## Ca₂CoNi₃ (C2/m)
SevenNet-0 (machine-learned potential) results
volume: 15.5 Å³ per atom

## CdMgSe₂ (P3m1), shear strain of +2.4% between the [11-20] and [1-100] directions
HSE06@PBE results
computed band gap: 2.04 eV

## V₆GeSi (Pm-3), under 6 GPa
PBEsol results
remark: doubtful: two programs disagree under PBEsol
refractive index at 589 nm: 3.358
extinction coefficient at 589 nm: 3.440
extinction coefficient at 193 nm: 2.079

## Sc₄In₃N₇ (I4/mmm), under 12 GPa
SOGGA11-X results
computed smallest direct gap: 3.468 eV
median energy of the optical transitions: 8.868 eV

## CrGa₃ (I4/mmm), at the lattice parameters of CrAl₃
HSE06 results
density of states within about 0.2 eV of the Fermi level: 0.414 states/eV per atom
spin polarisation near the Fermi level: 21.76 %
largest spin moment on one atom: 3.631 μB

## NbC (P-6m2), +0.8% uniaxial strain along [0001]
r2SCAN results
mean transverse strain: -0.181 %

## C₂₄H₁₄N₂O₂Te₂ (P2₁/c)
HSEsol results
computed smallest direct gap: 1.574 eV

## CsCl-type FeSi
HSE06 results
volume: 10.0 Å³ per atom